First-principles data

Q: What does PBEsol give for indium-site calcium in indium gallium zinc oxide (R3m, #160) (ordered cell, defect charge -1)?
A: The nearest-neighbor Ca–O distance (4 O atoms) is 2.31 Å, the Ca–O bond-stretching stiffness for each of the 4 O atoms closest to Ca is 2.8 eV/Å², the interatomic distance r between Ca and its 5th–6th closest O atoms is 2.32 Å and the Ca–O stretching force constant for the 5th to 6th nearest O atoms is 2.6 eV/Å².